With HSE06 on r²SCAN geometries, we obtain for Ga on As's site at the As core of the Lomer edge dislocation in GaAs (F-43m) (Burgers vector 1/2⟨110⟩, line along ⟨110⟩, glide plane (001), core structure: 5/7 ring, one defect per 16.0 Å of line) (remark: the same calculation in r2SCAN missed its lab check in Si; may be much too strong, as the cell's other dislocations add to the shear; the crystal between the cell's cores is strongly sheared) a binding energy to the dislocation (positive if they attract, charge 0) of 1.08 eV.